Computed values

At the r²SCAN+rVV10 level, C18H12MnN2O4 (space group P-1) shows a nearest neighbours (H–C) of 1.08 Å, a nearest neighbours (C–O) of 1.26 Å, a nearest neighbours (N–C) of 1.34 Å, a nearest neighbours (C–C) of 1.38 Å and a nearest neighbours (Mn–O) of 2.05 Å.

According to r²SCAN+U, CaMnO2 (space group Pmmn) has a nearest neighbours (Mn–O) of 2.20 Å and a nearest neighbours (Ca–O) of 2.33 Å.

At the DFT-r2SCAN level, YSc3Mg4 (space group P4/mmm) shows a nearest neighbours (Sc–Mg) of 3.12 Å and a nearest neighbours (Y–Mg) of 3.21 Å.

At the DFT-r2SCAN level, Sr₃Mg₂In (space group P3̄m1) shows a nearest neighbours (Sr–Mg) of 3.50 Å and a nearest neighbours (Sr–In) of 3.51 Å.

According to DFT-r2SCAN, Mg₂Pt₉Sb (space group P4/mmm) has a nearest neighbours (Mg–Pt) of 2.76 Å, a nearest neighbours (Pt–Pt) of 2.77 Å and a nearest neighbours (Pt–Sb) of 2.79 Å.

At the r²SCAN+rVV10 level, C₁₂H₁₂Br₄O₂ (space group C2/c) shows a nearest neighbours (C–H) of 1.08 Å, a nearest neighbours (C–C) of 1.38 Å, a nearest neighbours (C–O) of 1.42 Å and a nearest neighbours (C–Br) of 1.90 Å.

At the r²SCAN+rVV10 level, ordered Sr₀.₂Ca₀.₈Te (space group I4/mmm) shows a nearest neighbours (Ca–Te) of 3.15 Å and a nearest neighbours (Sr–Te) of 3.21 Å.

According to DFT-r2SCAN, AgIn₂Ga (space group P4/mmm) has a nearest neighbours (Ag–In) of 3.02 Å and a nearest neighbours (In–Ga) of 3.14 Å.